alpha-aluminum oxide, Se_O, charge +1, spin 1/2, about C2 symmetry, nucleus: Al with 6 O at 1.85 to 2.04 Å, 4.74 Å from the atom with the most spin, mean of 2 alike; PBEsol on HSE06 geometries (remark: this charge is never the stable one); ²⁷Al C_Q 2.99 MHz; Voronoi spin population of the atom 0.006 electrons
2H-aluminum nitride, C_N–Mg_Al center, charge -1, spin 1/2, about C3v symmetry, nucleus: Al with 4 N at 1.90 to 1.93 Å, 2.82 Å from the atom with the most spin; hybrid DFT (HSE06); ²⁷Al C_Q 4.02 MHz; electric field gradient asymmetry parameter 0.00; Voronoi spin population of the atom 0.005 electrons; l = 1 component of the spin population in the atom's PAW sphere -0.002 electrons; atomic d spin population ρ_d (PAW sphere) 0.001 electrons
m-zirconium dioxide, Al_Zr–Ge_Zr center, charge 0, spin 1/2, about C1 symmetry, nucleus: Al with 6 O at 1.88 to 2.01 Å, part of the defect, 1.93 Å from the atom with the most spin; DD-PBE0 on HSE06 geometries (remark: a lower, rearranged state exists); ²⁷Al C_Q 3.80 MHz; Voronoi spin population of the atom -0.007 electrons
rutile tin dioxide (P42/mnm), Al_Sn–Al_Sn center, charge 0, spin 1, about C1 symmetry, nucleus: Al with 6 O at 1.87 to 2.17 Å, part of the defect, 2.17 Å from the atom with the most spin; hybrid DFT (HSE06); ²⁷Al C_Q -3.84 MHz; electric field gradient asymmetry parameter 0.66; Voronoi spin population of the atom -0.007 electrons; spin-up minus spin-down s occupation in the atom's PAW sphere -0.001 electrons; l = 1 component of the spin population in the atom's PAW sphere -0.003 electrons; atomic d spin population ρ_d (PAW sphere) -0.001 electrons
anatase (titanium dioxide), Al_Ti–F_O center, charge +1, spin 1/2, about C1 symmetry, nucleus: Al with 5 O at 1.84 to 1.94 Å and 1 F at 1.90 Å, part of the defect, 1.94 Å from the atom with the most spin; DD-PBE0 on HSE06 geometries (remark: a lower, rearranged state exists; the sign means little, as η is near 1); ²⁷Al C_Q -3.32 MHz